Simulation summary

At the r2SCAN+rVV10 shifted to the HSE06 gap level, C₁₂H₁₄Br₂CdN₂ (P2₁/c, no. 14) shows a refractive index at 589 nm (at 27° from a) of 1.66, a refractive index at 589 nm (along b) of 1.89 and a refractive index at 589 nm (at 25° from c) of 1.93.
At the r2SCAN shifted to the HSE06 gap level, Ti2GeO6 (P42/mnm) shows a refractive index at 589 nm (across c) of 2.32 and a refractive index at 589 nm (along c) of 2.49.
At the r2SCAN+rVV10 shifted to the HSE06 gap level, Ag₂RbPS₄ (I-42m, no. 121) shows a refractive index at 589 nm (across c) of 2.48 and a refractive index at 589 nm (along c) of 2.33.
At the r2SCAN+rVV10 shifted to the HSE06 gap level, Ba₃InCmS₆ (R-3c, no. 167) shows a refractive index at 589 nm (across c) of 2.43 and a refractive index at 589 nm (along c) of 2.54.
At the r2SCAN shifted to the HSE06 gap level, NaRbSeO₄ (P6₃, no. 173) shows a refractive index at 589 nm (across c) of 1.55 and a refractive index at 589 nm (along c) of 1.54.
At the r2SCAN+rVV10 shifted to the HSE06 gap level, Ba₂NBr (R3m, no. 160) shows a refractive index at 589 nm (across c) of 2.44 and a refractive index at 589 nm (along c) of 2.43.
At the r2SCAN+rVV10 shifted to the HSE06 gap level, KSrPrBr6 (P-31c) shows a refractive index at 589 nm (across c) of 1.77 and a refractive index at 589 nm (along c) of 1.75.
At the r2SCAN+rVV10 shifted to the HSE06 gap level, MgTeO₃·6H₂O (R3, no. 146) shows a refractive index at 589 nm (across c) of 1.65 and a refractive index at 589 nm (along c) of 1.60.